| formula | space group | system | theory | remark | result |
|---|---|---|---|---|---|
| CdZn5O6 | P3m1 | neutral Zn vacancy defect (site 3 of 5), supercell size: 36 atoms | DFT (PBE) | doubtful: the moment doesn't fit the electron count, so bands are partly filled on this k-mesh | total spin magnetic moment of the cell 1.75 μB; maximum atom-resolved spin moment 0.330 μB |
| AlBNP | P-6m2 | Si substituting for Al, substituted fraction x = 1/9 | PBE+D3(BJ) | doubtful: the moment doesn't fit the electron count, so bands are partly filled on this k-mesh | total spin magnetic moment of the cell 0.544 μB; maximum atom-resolved spin moment 0.021 μB |
| Mg3ZnF8 | Pmmm | neutral Mg vacancy defect (site 3 of 3), supercell size: 36 atoms | r2SCAN meta-GGA | doubtful | total spin magnetic moment of the cell 2 μB |
| Be3CuO4 | Amm2 | Cl substituting for O (next to 4 Be), substituted fraction x = 1/16 | r2SCAN meta-GGA | - | total spin magnetic moment of the cell 3 μB; maximum atom-resolved spin moment 0.528 μB |
| Si6CN7 | P1 | dopants close together | DFT (PBEsol) | doubtful | total spin magnetic moment of the cell 2 μB |
| Mo4Se7Te | P3m1 | neutral Se vacancy defect (site 5 of 7), supercell size: 36 atoms | vdW-DF-C09 | doubtful | total spin magnetic moment of the cell 0.117 μB; maximum atom-resolved spin moment 0.035 μB |
| MgZnO2 | R-3m | neutral Zn vacancy defect, supercell size: 32 atoms | r2SCAN+D4 | - | total spin magnetic moment of the cell 2 μB; maximum atom-resolved spin moment 0.288 μB |
| BiSbSTe2 | - | P substituting for Te (next to 2 Bi and 1 Sb) in a sheet, 12.5% P substitution | LAK | - | total spin magnetic moment of the cell 1 μB; maximum atom-resolved spin moment 0.095 μB |
| NaCrSe2 | R-3m | Ca substituting for Na, 1 in 7 | DFT-LDA | doubtful: the moment doesn't fit the electron count, so bands are partly filled on this k-mesh | total spin magnetic moment of the cell 20.89 μB; maximum atom-resolved spin moment 2.759 μB |
| WO3 | P-42_1m | neutral O self-interstitial, supercell size: 32 atoms | DFT-LDA | - | total spin magnetic moment of the cell 1.999 μB |
| hafnon (HfSiO4) | - | neutral Si vacancy defect, supercell size: 36 atoms | DFT-LDA | - | total spin magnetic moment of the cell 4 μB; maximum atom-resolved spin moment 0.830 μB |
| 2H-WSe2 | P6_3/mmc | As substituting for Se, -0.5% biaxial strain in the (0001) plane, 1/16 doping | DFT-LDA | doubtful | total spin magnetic moment of the cell 0.001 μB; maximum atom-resolved spin moment 0.000 μB |
| delafossite AgRhO2 | - | Mn substituting for Ag, 25% Mn substitution | r2SCAN meta-GGA | doubtful: the moment doesn't fit the electron count, so bands are partly filled on this k-mesh | total spin magnetic moment of the cell 4.288 μB; maximum atom-resolved spin moment 4.125 μB |
| Sc2YGaN4 | Pmmm | neutral Ga vacancy, 32-atom cell | r2SCAN meta-GGA | doubtful: the moment doesn't fit the electron count, so bands are partly filled on this k-mesh | total spin magnetic moment of the cell 2.777 μB; maximum atom-resolved spin moment 0.311 μB |
| cubic ZrO2 | Fm-3m | neutral interstitial H atom, supercell size: 24 atoms | DFT (PBE) | - | total spin magnetic moment of the cell 1 μB |
| antifluorite K2O | - | F substituting for O, substituted fraction x = 1/8 | DFT (PBEsol) | doubtful | total spin magnetic moment of the cell 0.107 μB; maximum atom-resolved spin moment 0.002 μB |
| In3GaSe4 | P3m1 | neutral Ga-on-Se antisite defect (site 2 of 4), supercell size: 32 atoms | r2SCAN+D3(BJ) | doubtful: the moment doesn't fit the electron count, so bands are partly filled on this k-mesh | total spin magnetic moment of the cell 0.778 μB; maximum atom-resolved spin moment 0.131 μB |
| In3GaN4 | P-43m | neutral In vacancy defect, supercell size: 32 atoms | DFT (PBEsol) | - | total spin magnetic moment of the cell 3 μB; maximum atom-resolved spin moment 0.419 μB |
| CdTe | P3m1 | neutral Cd vacancy defect, supercell size: 36 atoms | PBE0 | doubtful | total spin magnetic moment of the cell 2 μB |
| Mg2SnSiN4 | I-4 | Al substituting for Si, substituted fraction x = 1/4 | PBE+D3 | doubtful | total spin magnetic moment of the cell 0.000 μB; maximum atom-resolved spin moment 0.000 μB |
| V2O5 | Pnma | Cl substituting for O (site 2 of 4), substituted fraction x = 1/20 | PBE+U | - | total spin magnetic moment of the cell 0.998 μB; maximum atom-resolved spin moment 0.986 μB |
| rutile (TiO2) | - | neutral interstitial H atom, supercell size: 24 atoms | DFT (PBEsol) | doubtful | total spin magnetic moment of the cell 0.348 μB; maximum atom-resolved spin moment 0.054 μB |
| InAs | - | neutral As vacancy defect, supercell size: 32 atoms | DFT (PBE) | doubtful | total spin magnetic moment of the cell 0.349 μB; maximum atom-resolved spin moment 0.018 μB |
| Li2PdO2 | Immm | F substituting for O, substituted fraction x = 1/18 | DFT (PBEsol) | - | total spin magnetic moment of the cell 1 μB; maximum atom-resolved spin moment 0.294 μB |